First-principles data

Crystal & Space group & System & Functional & Surface energy [J/m2] \\
\hline
Hg$_{3}$STe$_{2}$ & Imm2, orthorhombic & (100)-oriented surface, 8.9 Å thick layer & LDA & 0.3 \\
BaSi$_{2}$ & C2/m, monoclinic & (010)-oriented surface, 4.2 Å thick layer & PET-MAD-S 1.6 (machine-learned potential) & 0.6 \\